Within HSE06 hybrid DFT, Ga6PN3Sb2 (space group Cm) (remark: doubtful: the cell and its end members may not have kept one structure) is found to have a ΔH_mix relative to Ga3P2Sb (Cm) and Ga3N2Sb (Cm) of 153.4 meV per atom.